formula & system & functional & remark & mean length of the bonds involved in the stretch [Å] \\
\hline
α-cristobalite SiO2(101) slab bearing 4.9 single silanols (≡Si-OH) per square nanometer of surface & band of the O-H stretch of hydrogen-bonded OH bonded to Hf and Si (one mode per cell) at the reacting site after the step Ge-O-H* + HfCl4 → Ge-O-HfCl3* + HCl (earlier: GeCl4 binds at O-H and loses Cl as HCl, then H2O replaces the grafted group's Cl with OH, releasing HCl (three times)), in-plane cell area of 1.6 nm² & rev-vdW-DF2 & the product may have lower forms & 1.002 \\